First-principles data

formula	symmetry	theory	result
tetragonal Ni12ZnAs3	P4/mmm, No. 123	DFT-r2SCAN	nearest-neighbour bond length d(Ni–As) 2.44 Å; d_NN(Ni–Ni) 2.48 Å; nearest-neighbour bond length d(Ni–Zn) 2.50 Å
trigonal Ba3CeFe2O8	P-3m1, No. 164	r²SCAN+U	nearest-neighbour bond length d(Fe–O) 1.79 Å; nearest-neighbour bond length d(Ce–O) 2.23 Å; nearest-neighbour bond length d(Ba–O) 2.38 Å
orthorhombic Zr3Zn5	Cmmm, No. 65	DFT-r2SCAN	nearest-neighbour bond length d(Zr–Zn) 2.74 Å; d_NN(Zn–Zn) 2.84 Å
orthorhombic TiCu2Zn2	Immm, No. 71	DFT-r2SCAN	nearest-neighbour bond length d(Cu–Zn) 2.45 Å; d_NN(Ti–Ti) 2.74 Å
Y2GeTe	R3m	r²SCAN+rVV10	nearest-neighbour bond length d(Y–Ge) 2.87 Å; nearest-neighbour bond length d(Y–Te) 3.17 Å
Ti6AlSb	Amm2	DFT-r2SCAN	d_NN(Ti–Ti) 2.77 Å; nearest-neighbour bond length d(Ti–Al) 2.81 Å; nearest-neighbour bond length d(Ti–Sb) 2.84 Å
rhombohedral MgHg3Br8	R-3m, No. 166	r²SCAN+rVV10	nearest-neighbour bond length d(Mg–Br) 2.70 Å; nearest-neighbour bond length d(Hg–Br) 2.80 Å
ZrH2Po	R3m	DFT-r2SCAN	nearest-neighbour bond length d(Zr–H) 2.12 Å; d_NN(H–H) 2.16 Å; nearest-neighbour bond length d(H–Po) 2.79 Å